Computed values

HfSi2O6 (C222), under +1.8% shear between [100] and [010] by PBE (remark: doubtful) => directionally averaged hole effective mass (harmonic mean) 2.009 m_0
WNbIr2Co4 (Amm2) by PBEsol => DOS within ~0.2 eV of EF 0.784 states/eV per atom, spin polarization around the Fermi energy 5.11 %, maximum local spin moment 0.239 μB